{"formula": "Rb2AcUTe4", "sg": "P2/m", "xc": "HSE", "calculated band gap [eV]": 1.37}
{"formula": "Cs4Hg3Br10", "sg": "I4/mmm", "xc": "HSE", "calculated band gap [eV]": 0.14}
{"formula": "K3Sm3NpS8", "sg": "R-3m", "xc": "r2SCAN+rVV10", "remark": "4f levels left out", "calculated band gap [eV]": 1.49}
{"formula": "Ag3AsSe3", "sg": "R3c", "xc": "HSE", "calculated band gap [eV]": 1.46}
{"formula": "ScMg2In4", "sg": "Cmmm", "xc": "r²SCAN", "calculated band gap [eV]": 0.00}
{"formula": "Tl2Ta2O7", "sg": "Fd-3m", "xc": "HSE", "calculated band gap [eV]": 0.00}
{"formula": "Cs5Re3S7", "sg": "Cm", "xc": "r2SCAN+rVV10", "calculated band gap [eV]": 1.83}
{"formula": "SrNi2Sb2", "sg": "P4/nmm", "xc": "HSE", "calculated band gap [eV]": 0.00}
{"formula": "Co5RhSe12", "sg": "C2/m", "xc": "HSE", "calculated band gap [eV]": 0.00}
{"formula": "Sc4GeCl6", "sg": "Pbam", "xc": "HSE", "calculated band gap [eV]": 0.00}
{"formula": "Na2ThPuTe4", "sg": "P2/m", "xc": "HSE", "calculated band gap [eV]": 0.00}
{"formula": "Hg2ReF6", "sg": "Cmmm", "xc": "HSE", "calculated band gap [eV]": 0.00}
{"formula": "orthorhombic AgInSe2", "xc": "HSE", "calculated band gap [eV]": 1.04, "experimental value": "AgInSe2 (chalcopyrite, I-42d): band gap 1.24 eV"}
{"formula": "CuAs2O6", "sg": "P42/mnm", "xc": "r2SCAN+U", "calculated band gap [eV]": 0.62}
{"formula": "SrUO3", "sg": "Pnma", "xc": "HSE", "calculated band gap [eV]": 2.41}
{"formula": "InSnF4", "sg": "P-1", "xc": "HSE", "calculated band gap [eV]": 2.83}